Simulation summary

Task: estimate the PBEsol on HSE06 geometries result for W on Hf's site next to Y on Hf's site in HfZrO4 (Pc) (polar orthorhombic phase, Hf and Zr in alternate (001) planes, charge -1, spin 1, about C1 symmetry, nucleus: Y with 7 O at 2.16 to 2.35 Å, part of the defect, 3.51 Å from the atom with the most spin) (remark: hardly checked against measurements for such a metal; the isotropic part lacks core polarization).
Answer: A_iso(⁸⁹Y) -2.13 MHz and ⁸⁹Y uniaxial hyperfine constant (A∥ − a_iso)/2 -0.18 MHz

Q: What does ωB97M-V/C-PCM//B3LYP-D4 give for Si-N bond breaking by HF(aq) in SiCN modeled as a SiF₃-NHCH₃ cluster (1 M etchant, 3 more waters treated explicitly, associative channel, distinct from the lowest-lying path found) (remark: this method missed its lab check; rough, as a constrained structure stands in for a saddle; ωB97M-V's Si-N barriers are far below those from measured etch rates)?
A: The Gibbs energy of activation at 25 °C taken as the largest increase from the reactants or any preceding minimum is 81.8 kJ mol⁻¹.

Q: What does rev-vdW-DF2 give for the surface reaction MoO₂Br₂* → MoO₂Br* + Br* on silicon-terminated Mo₃Si(110) precovered with 7.4 CH₃/nm² (A = 1.35 nm²) (remark: this method missed its lab check on clean surfaces' barriers; the surface itself rearranges; the layer rearranges into a higher form than its reference, and a lower one may exist; the layer has a lower arrangement that the search missed)?
A: The E_TS − E_IS, with the adsorbed reactant as initial state is 0.64 eV.

Q: What does ωB97M-V/SMD//B3LYP-D4 give for the NH₃-facilitated reaction of water with SiHF₂-SiH₃ (a silicon cluster model) that breaks the Si–Si bond in aqueous solution (microsolvated by 3 extra waters, 1 mol/L etchant, associative route) (remark: this method missed its lab check; the change with temperature is unreliable)?
A: The Gibbs energy of activation at 80 °C taken as the largest increase from the reactants or any preceding minimum is 53.9 kJ mol⁻¹ and the common logarithm of the transition-state theory (TST) rate per bond per second in 1 molar etchant at 80 °C is 4.9.

Task: estimate the r²SCAN result for polar orthorhombic HfO₂ whose cation sites are 3.12% Al and 3.12% Sc, with 1.56% of the O sites vacant to compensate (fully relaxed, one Hf₃₀AlScO₆₃ special quasirandom structure (SQS), single-domain, x_1 along the long axis and x_3 along P, with P referenced to fluorite) (remark: not checked against measurements).
Answer: second-order elastic constant C11 358 GPa, second-order elastic constant C22 396 GPa, second-order elastic constant C33 381 GPa, second-order elastic constant C23 127 GPa, second-order elastic constant C13 102 GPa and second-order elastic constant C12 138 GPa

Task: estimate the LAK on r2SCAN geometries result for Zn₂SnO₄ (P₄₁₂₂) with Ta at 1.5×10²¹ cm⁻³ on 12.5% of Sn sites (periodically repeated neutral dopants, lattice constants fixed at the undoped r2SCAN values, no SOC) (remark: the same calculation in HSE06 missed its lab check).
Answer: band-filling shift of the absorption edge for as many electrons in the rigid bands of the dopant-free host 1.357 eV, m*_e,opt of the undoped host in the RBA at matched carrier density 0.466 m_0 and unscreened plasma energy of the undoped host in the rigid-band approximation at the same electron concentration 2.14 eV

Task: estimate the HSE result for a B atom on the Si dangling-bond site, back-bonded to two Si and one O, near the SiO₂/Si(001) interface (1.3 angstroms inside the silicon from interface 1) (remark: one site in one model).
Answer: total spin moment in charge state 0 0.00 Bohr magnetons, d(B–O), shortest bond of the B atom, q = 0 1.344 Å and partial charge of the boron atom from intrinsic atomic orbitals, charge state 0 0.04 e

Task: estimate the r2SCAN+rVV10 result for rock salt Al0.67Sc0.33N with Si on 4.17% of the cation sites and C on 4.17% of the anion sites (stress-free, one quasi-random Al30Sc16Si2C2N46 cell) (remark: not checked against measurements).
Answer: lattice parameter a 4.215 Å

Task: estimate the binary-encounter-Bethe (BEB) theory on G0W0 levels//ωB97X-D3(BJ) result for gaseous Cu(PF3) (name: (trifluorophosphine)copper) (remark: not checked against measurements).
Answer: electron-impact ionization rate constant (Maxwellian EEDF, T_e = 2 eV) 1.1e-15 m³/s, electron-impact ionization rate constant (Maxwellian EEDF, T_e = 3 eV) 4.7e-15 m³/s, electron-impact ionization rate constant (Maxwellian EEDF, T_e = 5 eV) 1.9e-14 m³/s and electron-impact ionization rate constant (Maxwellian EEDF, T_e = 10 eV) 7.3e-14 m³/s

Task: estimate the LAK on r2SCAN geometries result for a Zn atom (with a share of the trapped electrons; neighbours O at 2.05, 2.05 and 2.08 Å; nearest metal Ga at 2.59 Å; 1.52 Å from the defect) at an O vacancy with one H 2.4 Å away (charge -1; as H on metal; the missing O was bonded to 1 Ga and 2 Zn; the metals nearest to the vacant site are Zn at 1.5 Å, Ga at 1.6 Å, Zn at 1.6 Å, Zn at 3.5 Å and Ga at 3.6 Å) in amorphous InGaZnO4 of low density (5.24 g/cm³) (remark: such values missed their lab check; a learned potential made the glass; metals trap two of the electrons, and in HSE06 such forms are almost never as stable as charge +1).
Answer: C_Q(⁶⁷Zn) -18.1 MHz and electric field gradient asymmetry parameter 0.19

Task: estimate the HSE result for a palladium interstitial defect in antimonselite (antimony(III) selenide).
Answer: nearest-neighbor Pd-Sb distance (charge state +4) 2.55 Å, nearest-neighbor Pd-Se distance (charge state +2) 2.49 Å, nearest-neighbor Pd-Se distance (charge state 0) 2.45 Å and nearest-neighbor Pd-Se distance (charge state -2) 2.57 Å

Q: What does LAK on r2SCAN geometries give for a Ga atom (neighbours O at 1.84, 1.86 and 1.88 Å; nearest metal Ga at 3.01 Å; 2.94 Å from the defect) with the most spin in its sphere at an O vacancy holding one H (charge 0; as H on metal; the missing O was bonded to 1 In and 2 Ga; nearest metals Ga at 1.8 Å, In at 2.2 Å, Ga at 2.3 Å, Ga at 3.3 Å and Ga at 3.7 Å) in amorphous In-Ga oxide (In:Ga = 1:2) (remark: a learned potential made the glass; this form is never the stable one in HSE06)?
A: The s contribution to the local spin moment in the PAW sphere is 0.137 electrons, the spin-up minus spin-down p occupancy of the atom's PAW sphere is 0.123 electrons and the d spin density integrated over the atom's PAW sphere is -0.001 electrons.